Calculated properties

We ran r²SCAN+rVV10 on InGa3S4 in Cmce and found that its lattice thermal conductivity in its best direction at 300 K by the Boltzmann equation in r2SCAN is 17.03 W/(m K). We ran r2SCAN on ordered Mg₀.₇₅Zn₀.₂₅O in Pm-3m, cubic (temperature: 300) and found that its lattice thermal conductivity in its best direction at 300 K by the Boltzmann equation in r2SCAN is 22.88 W/(m K), its mean lattice thermal conductivity with one isotope of each element at 300 K by the Boltzmann equation in r2SCAN is 23.75 W/(m K), its share of the heat-carrying phonons' scattering that is by four-phonon collisions at 300 K by the Boltzmann equation in r2SCAN is 9.5 %, its free path beyond which half of the heat is carried at 300 K by the Boltzmann equation in r2SCAN is 144.7 nm, its lattice thermal conductivity along a at 300 K by the Boltzmann equation in r2SCAN is 22.88 W/(m K) and its lattice thermal conductivity along b at 300 K by the Boltzmann equation in r2SCAN is 22.88 W/(m K). We ran r2SCAN on La₃Au₃BiSb₃ in C2, monoclinic and found that its lattice thermal conductivity in its best direction at 300 K by the Boltzmann equation in r2SCAN is 1.51 W/(m K). When ZnSiS₃ in P4₂/mnm, tetragonal (temperature: 300) is calculated with r2SCAN, the lattice thermal conductivity in its best direction at 300 K by the Boltzmann equation in r2SCAN is 7.56 W/(m K), the mean lattice thermal conductivity with one isotope of each element at 300 K by the Boltzmann equation in r2SCAN is 7.29 W/(m K), the share of the heat-carrying phonons' scattering that is by four-phonon collisions at 300 K by the Boltzmann equation in r2SCAN is 11.3 %, the free path beyond which half of the heat is carried at 300 K by the Boltzmann equation in r2SCAN is 131.2 nm, the lattice thermal conductivity along a at 300 K by the Boltzmann equation in r2SCAN is 6.87 W/(m K) and the lattice thermal conductivity along b at 300 K by the Boltzmann equation in r2SCAN is 6.87 W/(m K).